When tetragonal Ir2LuSi2 in I4/mmm (on the lattice of LaIr2Si2) is calculated with PBEsol, the resistivity times mean free path, ρλ (along c) is 12.98 10⁻¹⁶ Ω m².

When tetragonal Fe2LaSi2 in I4/mmm (on the lattice of LaRu2Si2) is calculated with PBE, the resistivity times mean free path, ρλ (along c) is 11.48 10⁻¹⁶ Ω m².

When trigonal WTa2CN2 in P3m1 is calculated with PBEsol (remark: doubtful), the resistivity times mean free path, ρλ (along c) is 115.9 10⁻¹⁶ Ω m².

When L10 CuAu is calculated with LDA, the resistivity times mean free path, ρλ (along c) is 9.231 10⁻¹⁶ Ω m².

We ran PBE on LaNi2P2 in I4/mmm and found that its resistivity times mean free path, ρλ (along c) is 12.84 10⁻¹⁶ Ω m².

We ran PBEsol on HfTaNbC3 in I4mm and found that its resistivity times mean free path, ρλ (along c) is 8.589 10⁻¹⁶ Ω m².

We ran PBEsol on CaAu2Si2 in I4/mmm (on the lattice of CaNi2Si2) and found that its resistivity times mean free path, ρλ (along c) is 10.43 10⁻¹⁶ Ω m².

We ran PBE on WC-type niobium nitride and found that its resistivity times mean free path, ρλ (along c) is 81.47 10⁻¹⁶ Ω m² and its energy relative to the P63/mmc structure is -21.05 meV/atom.

When epsilon-zirconium dihydride (at 12 GPa) is calculated with PBEsol, the resistivity times mean free path, ρλ (along c) is 17.54 10⁻¹⁶ Ω m².

We ran PBE on tetragonal MoTiN in I-4m2 and found that its resistivity times mean free path, ρλ (along c) is 17.08 10⁻¹⁶ Ω m².

When trigonal TiRuHfN3 in P3m1 is calculated with PBE, the resistivity times mean free path, ρλ (along c) is 9.890 10⁻¹⁶ Ω m².

We ran PBE+D3(BJ) on 2H-TaS2 in P63/mmc and found that its resistivity times mean free path, ρλ (along c) is 74.41 10⁻¹⁶ Ω m².

When hexagonal Al2CuNi in P-6m2 is calculated with PBE, the resistivity times mean free path, ρλ (along c) is 9.972 10⁻¹⁶ Ω m².

When hexagonal PtRu2 in P63/mmc (on the lattice of Ru2Ni) is calculated with PBEsol, the resistivity times mean free path, ρλ (along c) is 4.800 10⁻¹⁶ Ω m².

When tetragonal Ru2BaP2 in I4/mmm is calculated with PBE, the resistivity times mean free path, ρλ (along c) is 32.60 10⁻¹⁶ Ω m².

We ran PBEsol on tetragonal Ni2CaAs2 in I4/mmm and found that its resistivity times mean free path, ρλ (along c) is 8.861 10⁻¹⁶ Ω m².